{"formula": "Zr5P2S4", "sg": "#166", "xc": "r2SCAN+rVV10", "unscreened free-electron (Drude) plasma energy [eV]": 2.14, "lowest of the three principal unscreened plasma energies [eV]": 0.79, "energy of the lowest plasmon mode [eV]": 19.61, "−Re(ε)/Im(ε) at a wavelength of 633 nm": 0.35, "total solar absorptance of an opaque surface [%]": 45, "fraction of daylight transmitted by a 10-nm-thick film [%]": 31}
{"formula": "nickel ruthenium fluoride (NiRuF5)", "sg": "#15", "xc": "r2SCAN+U", "effective hole mass m_h parallel to [101] [m_e]": 1.7, "effective hole mass m_h parallel to [10−1] [m_e]": 45}
{"formula": "Fe-Ru-Rh compound Fe2RuRh9", "sg": "#123", "xc": "r2SCAN", "average volume per atom [Å3/atom]": 13.5}
{"formula": "ZnTeI", "sg": "#12", "xc": "r2SCAN+rVV10", "⟨q_Bader⟩(Zn) [e]": 0.68, "⟨q_Bader⟩(Te) [e]": -0.24, "⟨q_Bader⟩(I) [e]": -0.44}
{"formula": "Mg-Ni-Al compound Mg2Ni2Al", "sg": "#15", "xc": "r2SCAN", "PDOS(E_F) of nickel 3d orbitals per eV per atom of Ni": 0.35, "PDOS(E_F) of aluminum 3p orbitals per eV per atom of Al": 0.49}
{"formula": "cerium chromium sulfide (Ce8CrS17)", "sg": "#12", "xc": "r2SCAN", "magnetic polarization J [T]": 0.079, "spin polarization at the Fermi level [%]": 96}
{"formula": "Hf3ZrN4", "sg": "P63/mmc", "xc": "r2SCAN", "remark": "metallic, and in good metals electrons carry most of the heat", "B/G ratio": 1.57, "P-wave velocity V_P [km/s]": 6.46, "sound velocity v_T (shear mode) [km/s]": 3.79, "Debye sound velocity v_D [km/s]": 4.20, "Debye temperature (Θ_D) [K]": 551, "minimum lattice thermal conductivity κ_min [W/m·K]": 1.5}
{"formula": "RbNaPoCl6", "sg": "#149", "xc": "r2SCAN+rVV10", "average volume of rubidium atoms by Bader partitioning [Å3]": 29.1, "average volume of sodium atoms by Bader partitioning [Å3]": 9.0, "average volume of polonium atoms by Bader partitioning [Å3]": 18.6, "average volume of chlorine atoms by Bader partitioning [Å3]": 36.5}
{"formula": "Zr-Nb-Pt compound ZrNbPt4", "sg": "#12", "xc": "r2SCAN", "Im ε_inter at ħω = 0.5 eV": 16, "Im ε_inter at ħω = 0.75 eV": 15, "Im ε_inter at ħω = 1 eV": 18, "Im ε_inter at ħω = 1.25 eV": 16, "Im ε_inter at ħω = 1.5 eV": 14, "Im ε_inter at ħω = 2 eV": 16}
{"formula": "thallium plutonium hafnium sulfide (Tl3Pu3HfS8)", "sg": "#166", "xc": "HSE06", "theoretical direct gap E_g^dir [eV]": 2.05}
{"formula": "Y-Sc-Ni compound YSc3Ni2", "sg": "#26", "xc": "r2SCAN", "remark": "metallic, and in good metals electrons carry most of the heat", "B/G ratio": 2.73, "P-wave velocity V_P [km/s]": 4.89, "sound velocity v_T (shear mode) [km/s]": 2.42, "Debye sound velocity v_D [km/s]": 2.72, "Debye temperature (Θ_D) [K]": 296, "minimum lattice thermal conductivity κ_min [W/m·K]": 0.72}
{"formula": "sodium lithium thallium bromide (Na3LiTl4Br8)", "sg": "#166", "xc": "r2SCAN+rVV10", "nearest-neighbour Li–Br distance [Å]": 2.87, "nearest-neighbour Na–Br distance [Å]": 2.94, "nearest-neighbour Tl–Br distance [Å]": 3.27}
{"formula": "Cs3Ba4(CO3)3F5", "sg": "#186", "xc": "r2SCAN", "E_hull [meV per atom]": 0.0, "E_coh [eV atom⁻¹]": 5.41, "density ρ [g/cc]": 4.64}
{"formula": "Au-Zn-Sn compound Au8Zn2Sn", "sg": "#12", "xc": "r2SCAN", "Au 5d orbital occupancy per atom": 9.8, "E_F-referenced center of mass of the occupied Au 5d partial DOS [eV]": -4.69, "Zn 3d orbital occupancy per atom": 10, "E_F-referenced center of mass of the occupied Zn 3d partial DOS [eV]": -7.79, "Sn 5s orbital occupancy per atom": 1.7, "E_F-referenced center of mass of the occupied Sn 5s partial DOS [eV]": -7.32}
{"formula": "scandium rhenium oxide (ScRe2O6)", "sg": "#14", "xc": "r2SCAN", "average volume per atom [Å3/atom]": 11.1}
{"formula": "1T-CoSe2", "xc": "r2SCAN+rVV10", "abs. cross section per particle volume (small sphere in water, 400–700 nm) [μm²/μm³]": 17, "abs. cross section per particle volume (small sphere in water, 700–1350 nm) [μm²/μm³]": 6.8}